Computed values

PBEsol run on Ga2SiO5 (Cmcm, No. 63) finished: median ħω of optical transitions = 10.70 eV